Computed values

Within r2SCAN, a neutral Ni-on-Pt antisite in CoPtNi2 (P4/mmm) (32-atom cell) is found to have a density of states within about 0.4 eV of the Fermi energy of 0.900 states/eV per atom, a spin polarization near the Fermi level of -70.44 %, a total spin moment per cell of 32.78 μ_B and a largest single-site spin moment (m_max) of 2.107 μ_B.
A Cu_{Al} center (next to 8 Al and 4 Mn) in Mn5Al8 (No. 160) (1 out of 16) was studied in PET-OMat-S (machine-learned potential), where its ΔE_sub equals 0.25 eV.
Within HSE03, the (10-10) surface plane of RhZn2Al6 (No. 189) (12.3 Å thick film) is found to have a density of states within about 0.2 eV of the Fermi energy of 0.298 states/eV per atom.
Within r2SCAN+SOC, Ti4Co7Ge6 (Im-3m) is found to have a density of states within about 0.4 eV of the Fermi energy of 0.741 states/eV per atom.
The (11-20) surface plane of ordered Hf0.5Zr0.5As0.5P0.5 (No. 187) (3.7 Å thick film) was studied in PET-OMat-S (machine-learned potential), where its surface energy σ equals 1.19 J/m2.
Within r2SCAN+rVV10, a Cd_{Mg} center (next to 12 Co, 3 Mg and 1 Nb) in Mg3NbCo8 (No. 156) (1 out of 9) is found to have a density of states within about 0.4 eV of the Fermi energy of 0.841 states/eV per atom, a spin polarization near the Fermi level of -48.83 %, a total spin moment per cell of 37.12 μ_B and a largest single-site spin moment (m_max) of 1.867 μ_B.
Within r2SCAN, Sc6NiZn5 (No. 65) is found to have a density of states within about 0.4 eV of the Fermi energy of 0.680 states/eV per atom.
Hf6In2S (Fm-3m) was studied in AM05, where its calculated occupied-unoccupied gap equals 0.118 eV.
Within PBEsol, Ba3Pd2Ag7 (No. 166) (remark: without LO-TO splitting) is found to have a top zone-centre optical mode of 189 cm-1.
Within PET-OMat-S (machine-learned potential), the (100) surface plane of ScRhCoSi2 (No. 119) (3.8 Å thick film) is found to have a surface energy σ of 1.88 J/m2.
Within HISS+SOC, the (001) surface plane of BaScCuTe3 (No. 11) (9.2 Å thick film) is found to have a VBM depth below vacuum of 5.34 eV.
ordered Mg0.4Zn0.6S0.2Se0.8 (No. 44) was studied in r2SCAN, where its volume equals 23.4 Å^3/atom.
Within PBEsol, the (10-10) surface of Ca2YGa6 (P6/mmm) (12.7 Å film) is found to have a workfunction of 4.07 eV.
The (100) surface plane of YNbSn (No. 129) (4.2 Å thick film) was studied in MACE-MPA-0 (machine-learned potential), where its surface energy σ equals 1.26 J/m2.
Within PBEsol, ordered NbMo0.75W0.25B (No. 8) is found to have a volume of 12.6 Å^3/atom.
InGa4P3NSb (No. 8) was studied in PET-OMat-S (machine-learned potential), where its isotropic shear modulus μ (Hill approximation) equals 41.28 GPa, its Hill-averaged Young's modulus equals 103.9 GPa, its Γ-point frequency of the computational cell's topmost phonon branch equals 513.7 cm-1, its energy relative to the composition-weighted average of InGa4P4Sb and InGa4N4Sb in their Cm forms equals 25.60 meV per atom, its Poisson's ratio (Voigt–Reuss–Hill average) equals 0.259 and its empirical-model Hv equals 6.234 GPa.
Within PBEsol+DMFT, FeCo3Ni3 (No. 176) is found to have a highest long-lived on-site d-electron moment in the paramagnetic (PM) phase of 2.370 μ_B and a highest instantaneous on-site magnetic moment of the d electrons of 2.665 μ_B.
A neutral V_{Mo} center in MoRh2 (No. 63) (36-atom supercell) was studied in r2SCAN, where its density of states within about 0.4 eV of the Fermi energy equals 0.878 states/eV per atom.
The (110) surface plane of FrInO2 (No. 122) (6.7 Å thick film) was studied in PET-MAD-S 1.6 (machine-learned potential), where its surface energy σ equals 0.78 J/m2.
In substituting for Ag in hcp Ag (P63/mmc) (1 in 36) was studied in GAM (remark: doubtful), where its density of states within about 0.4 eV of the Fermi energy equals 0.236 states/eV per atom.
Within r2SCAN, Fe2P-type Pt2Ge is found to have a lattice constant a of 6.721 Å, a c of 3.560 Å, a density ρ of 16.55 g/cm3, an average nearest-neighbor distance of 2.482 Å and an avg. distance from Pt to its 10 NNs of 2.775 Å. In experiments on it, a = 6.67, c = 3.52 Å (C22).
Within PBEsol, LaRh2Si2 (I4/mmm) is found to have an E_form of -1.09 eV per atom.
Cs4BeP2 (No. 166) was studied in HLE16, where its direction-averaged optical dielectric constant equals 3.776, its static refractive index n(0) averaged over directions equals 1.943 and its birefringence (ne − no) equals 0.074.
Within LDA, YNi3Cu9 (P-1) is found to have a density of states within about 0.4 eV of the Fermi energy of 0.525 states/eV per atom.
Within PBEsol, a Zr_{Ti} center in TiV3In2C2 (No. 156) (1 out of 4) is found to have a lattice constant a of 3.019 Å, a c of 13.72 Å, a doped-site bond distance d_avg, averaged over the 3 nearest neighbours of 2.207 Å and a ΔV/V (per-atom volumes) of 1.576 %.
A neutral V_{Al} center (site 3 of 3) in RuCo2Ni3Al6 (No. 107) (24-atom supercell) was studied in r2SCAN, where its mean radial displacement of the defect's first coordination shell (positive outward) equals -0.024 Å and its largest host-atom relaxation distance equals 0.087 Å.
A C_{N} center (site 5 of 8) in ZnN6 (No. 1) (1 out of 24) was studied in r2SCAN, where its total spin moment per cell equals 1 μ_B and its largest single-site spin moment (m_max) equals 0.300 μ_B.
A nanosheet of Pt3TeSe5 was studied in vdW-DF3-opt2 (remark: doubtful), where its VBM depth below vacuum equals 5.84 eV.
CaNiCu4 (P-6m2) was studied in PBEsol, where its density of states within about 0.4 eV of the Fermi energy equals 0.383 states/eV per atom, its isotropic shear modulus μ (Hill approximation) equals 55.69 GPa, its Hill-averaged Young's modulus equals 144.0 GPa, its elastic stiffness coefficient c11 equals 174.4 GPa, its elastic stiffness coefficient c12 equals 73.95 GPa and its elastic stiffness coefficient c13 equals 81.62 GPa.
A nanosheet of ordered W0.5Mo0.5S0.5Te1.5 (No. 11) (1-layer) was studied in rev-vdW-DF2 (remark: doubtful), where its electron affinity equals 4.13 eV.
Within HSE06, Pb substituting for Al in MgV4AlC2 (P-6m2) (1 in 4) is found to have a density of states within about 0.4 eV of the Fermi energy of 0.433 states/eV per atom.
The (001) surface of SrCuMnTe3 (P21/m) (9.0 Å film) was studied in HISS, where its net magnetization equals 0.69 μ_B/atom.